First-principles data

At the RPBE//r2SCAN+rVV10 level, the etch step (*O)SiF3 + HF(g) → *OH + SiF4(g) (HF breaking the last Si-O back bond) on hydroxylated (101) face of α-cristobalite (SiO2) bearing 4.9 Q³ silanols per nm² (1.63 nm² cell) (remark: not checked against measurements) shows a pre-reaction adsorption energy (negative = favorable) of -0.28 eV, a relative energy of the separated products (separated reactants = 0) of -0.26 eV, an E(adsorbed products) − E(separated reactants) of -0.19 eV and a desorption energy of the gas-phase product of -0.07 eV.
According to r2SCAN+rVV10, the reaction CH4(g) + H* → CH3* + H2(g) (exchange with a surface group; the two bonds swap partners) at a surface Si atom on 4H-SiC(0001) covered with H (0.98 nm² cell) (remark: not checked against measurements) has an adsorption energy prior to reaction, negative for binding of -0.08 eV, a reaction energy after desorption of the gaseous product, relative to the separated reactants of 0.18 eV, a reaction energy to the adsorbed product state, referenced to the separated reactants, before desorption of 0.15 eV and a desorption energy of the gaseous product of 0.03 eV.
According to rev-vdW-DF2//r2SCAN+rVV10, the etch step (*Si)2(*SiH)SiH + HBr(g) → (*Si)2(*SiH)SiBr + H2(g) (HBr replacing H) on Si(100)(2×1)-H, one H atop each dimer atom (1.18 nm² cell) (remark: not checked against measurements) has a pre-reaction adsorption energy, negative for a bound state of -0.17 eV, a ΔEr from isolated reactants to desorbed products of -0.92 eV, a reaction energy to the adsorbed products, referenced to the separated reactants, excluding desorption of -0.97 eV and a product desorption energy of 0.05 eV.
At the r2SCAN+rVV10 level, the etch step (*N)2(*NH)Si(OCH3) + HF(g) → (*N)2(*NH)SiF + CH3OH(g) (HF replacing OCH3) on β-Si3N4(0001) with 6.0 NH2 and 6.0 NH per nm² (1.50 nm² cell) (remark: not checked against measurements) shows a pre-reaction adsorption energy (negative = favorable) of -0.72 eV, a relative energy of the separated products (separated reactants = 0) of -0.49 eV, an E(adsorbed products) − E(separated reactants) of -0.96 eV and a desorption energy of the gas-phase product of 0.47 eV.
At the HSE06-D3(BJ)//r2SCAN+rVV10 level, the etch step CF4(g) → CF3 (on 1 O) + F (on 1 Hf) (CF4 breaking its C-F bond) on bare monoclinic HfO2(-111) (1.31 nm² cell) (remark: not checked against measurements) shows a pre-reaction adsorption energy, negative for a bound state of -0.28 eV and a reaction energy referenced to the separated reactants of -2.07 eV.
According to r2SCAN+rVV10, the reaction SiH3CH3(g) + H* → SiH2CH3* + H2(g) (exchange with a surface group; the two bonds swap partners) at a surface Ge atom next to Si on H-covered Si(001)-2×1 (2.36 nm² cell) (remark: not checked against measurements) has an adsorption energy prior to reaction (negative values indicate binding) of -0.25 eV and a ΔE from infinitely separated reactants to infinitely separated products of -0.34 eV.
At the rev-vdW-DF2//r2SCAN+rVV10 level, the reaction O-H* + SiH3(NiPr2) → O-SiH3* + HNiPr2 (first ligand exchange) on Ge(100)-(2×1) with one OH and one H per dimer, all OH on the same side of the dimer row (1.28 nm² cell) (remark: not checked against measurements) shows an adsorption energy prior to reaction, negative for binding of -0.69 eV, a reaction energy after desorption of the gaseous product, relative to the separated reactants of -0.66 eV and a best-site reaction energy including product desorption, from separated reactants to separated products (best of the sites found) of -0.71 eV.
At the rev-vdW-DF2//r2SCAN+rVV10 level, the etch step *NH + HBr(g) → Br (held as an anion, near the surface but with no covalent bond to it) + *NH-H (HBr splitting its H-Br bond) on TiN(111), with a full layer of NH in the places of the next N (0.93 nm² cell) (remark: not checked against measurements) shows a pre-reaction adsorption energy, negative for a bound state of -0.32 eV and a reaction energy referenced to the separated reactants of -0.89 eV.
At the ωB97M-V//r2SCAN+rVV10 level, the ligand transfer F* + SiHCl(CH3)2 → H* + SiFCl(CH3)2, which hands H to a top Ga atom (originally bonded to 3 F and 2 O) on fluorinated β-Ga2O3 (010) surface with an F coverage of 11.6 nm⁻² (1.37 nm² cell) (remark: not checked against measurements; the surface is metastable, as it has a lower form) shows a pre-reaction adsorption energy, negative for a bound state of -0.95 eV, a ΔEr from isolated reactants to desorbed products of -0.51 eV, a reaction energy to the adsorbed products, referenced to the separated reactants, excluding desorption of -1.49 eV and a product desorption energy of 0.98 eV.